{"compound": "AlBiH2Rb2", "space_group": "#44", "system": "gap: own, wavelength: 589, thickness: 500", "method": "r2SCAN with independent particles and r2SCAN's gap", "electronic permittivity by independent particles": 5.99}
{"compound": "F6MgNi", "space_group": "#149", "method": "r2SCAN+U", "shear modulus [GPa]": 43.4, "Young's modulus [GPa]": 109}
{"compound": "Cd2Pt2Sr", "space_group": "#123", "method": "phonons alone in r2SCAN, at 300 K", "mean free path of electrons at 300 K in r2SCAN [nm]": 16.4}
{"compound": "BBe2LiS4", "space_group": "#31", "method": "DFT (r2SCAN)", "density [g/cm³]": 2.32, "energy above competing phases [meV/atom]": 23, "cohesive energy [eV/atom]": 4.45}
{"compound": "CoLiNbSe4", "space_group": "#160", "method": "DFT-PBEsol", "volume [Å³ per atom]": 18}
{"compound": "Cs2F6Si", "space_group": "#225", "system": "temperature: 300", "method": "self-consistent phonons (a learned potential corrected by r2SCAN, on DFT's structure as the potential relaxed it when warm)", "temperature from which it is stable by SCPH in a potential corrected to r2SCAN [K]": 0.0}
{"compound": "CuNaNiP2", "space_group": "#119", "method": "DFT-PBEsol", "resistivity at 300 K [μΩ cm]": 13}
{"compound": "I6Li3Y", "space_group": "#5", "method": "r2SCAN+rVV10", "volume [Å³ per atom]": 33}